First-principles data

At the rVV10 level, vanadium-site Pb (Pb_V) in 1T-vanadium diselenide (dopant: Pb, 25%) shows a mean density of states in a window of roughly ±0.4 eV centred on E_F of 0.663 states/eV per atom, a spin polarisation near the Fermi level of 36.48 %, a total spin moment m_s of the cell of 3.39 μB and a maximum atom-resolved spin moment of 1.245 μB.
At the DFT-r2SCAN level, ordered Y₂Ru₃Si₀.₅Ge₄.₅ [P1] (far configuration) shows a shortest Si–Si distance of 4.567 Å.
At the DFT-PBEsol level, a neutral vacant Cs site (Va_Cs) in CsMnAs [P4/nmm] (supercell size: 24 atoms, reference: pure elements) (remark: doubtful: this method may have relaxed the cell to another structure than the given one) shows an E_form of 1.14 eV.
At the DFT-r2SCAN level, Cr-site Hf (Hf_Cr) in rock-salt chromium nitride (dopant: Hf, 6.25%) (remark: not the ground state) shows a mean density of states in a window of roughly ±0.4 eV centred on E_F of 0.223 states/eV per atom, a spin polarisation near the Fermi level of 54.49 %, a total spin moment m_s of the cell of 44.4 μB and a maximum atom-resolved spin moment of 2.631 μB.
According to DFT-PBEsol, Zr substituting for Nb in NbCoGe [F-43m] (1 in 8) has a substitutional energy of 0.01 eV.
According to DFT-PBEsol, CrIr₃ [P6₃/mmc] has a magnetic moment of 0.10 μB per atom.
According to r2SCAN+D4, neutral C in an interstitial position (Cᵢ) in Ag₉In₂Bi [P4/mmm] (24-atom simulation cell) has a mean density of states in a window of roughly ±0.4 eV centred on E_F of 0.266 states/eV per atom.
At the DFT-PBEsol level, LaFeSi₂(112̄0) surface [R3̄m] (d_slab = 3.9 Å) shows a surface energy per unit area of 1.64 J/m².
At the DFT-r2SCAN level, MnSn₄Te₅ [I4] (remark: not the ground state) shows a lattice parameter a of 9.902 Å, a lattice parameter c of 6.357 Å, a mass per unit volume of 6.222 g/cm3, a mean nearest-neighbor separation of 2.982 Å and a closest atom–atom distance of 2.876 Å.
According to evGW0@r2SCAN, an isolated sheet of scandium(III) sulfide [P3̄m1] (2-layer) has a calculated lowest direct band-gap energy E_dir of 4.516 eV. Experiment gives bulk Sc2S3 (Fddd) a band gap of 2.8 eV.
According to PET-OMat-S (machine-learned potential), Ru₂Ni(0 0 1) surface [Cmcm] (d_slab = 4.2 Å) has a surface energy per unit area of 2.25 J/m².
According to WC, AgCu₂ [I4/mmm] has a mean density of states in a window of roughly ±0.2 eV centred on E_F of 0.290 states/eV per atom and an average v_F of 10.26 10⁵ m/s.
At the DFT-r2SCAN level, PrCu₂Ge₂ [I4/mmm] shows a magnetic moment of 0.46 μB per atom.
According to r2SCAN+D3(BJ), CuAs₂Se [P3m1] has a ΔE_f of -0.06 eV/atom.
According to DFT-HSE06, the (111) surface of UAl3 [Pm-3m] (4.9 Å film) (remark: not the ground state) has a mean density of states in a window of roughly ±0.2 eV centred on E_F of 0.499 states/eV per atom and a spin polarisation near the Fermi level of 15.71 %.
According to DFT-r2SCAN, V₅Co(0 1 0) surface [Cmmm] (d_slab = 6.1 Å) has a mean density of states in a window of roughly ±0.2 eV centred on E_F of 1.440 states/eV per atom.
According to DFT-PBEsol, neutral N in an interstitial position (Nᵢ) in Y₂Nb₂C₃ [P1̄] (35-atom simulation cell) has a mean density of states in a window of roughly ±0.4 eV centred on E_F of 0.430 states/eV per atom.
According to DFT-PBEsol, Mg substituting for Ag in AgTaS3 [Cmcm] (1 in 6) has a substitutional energy of -1.73 eV.
According to r2SCAN+rVV10, Al-site Ni (Ni_Al) (next to 10 Al) in LaMnAl₁₁ [P1̄] (1 of 22 replaced) has a substitutional energy of -1.59 eV.
According to r2SCAN+SOC, a neutral Ru-on-Ga antisite defect (Ru_Ga) in ZrRuPdGa [I4̄m2] (32-atom simulation cell) has a mean density of states in a window of roughly ±0.4 eV centred on E_F of 0.394 states/eV per atom.
According to DFT-r2SCAN, RuIr₄Co₃(1 1 0) surface [P4/mmm] (d_slab = 9.3 Å) (remark: doubtful) has a mean nearest-neighbor separation of 2.561 Å, a film thickness t from the outermost nuclear positions of 7.557 Å and a closest atom–atom distance of 2.536 Å.
According to MS2, KO₃Br(112̄0) surface [R3m] (d_slab = 11.9 Å) has a calculated lowest direct band-gap energy E_dir of 4.409 eV.
At the DFT-HSE06 level, Sr₅Al₆ [P6̄m2] shows a mean density of states in a window of roughly ±0.4 eV centred on E_F of 0.489 states/eV per atom.
At the DFT-r2SCAN level, ordered Mg₀.₅Cd₀.₂₅Zn₀.₂₅O(1 0 0) surface [I4̄2m] (d_slab = 4.7 Å) shows an ionization potential of 6.07 eV.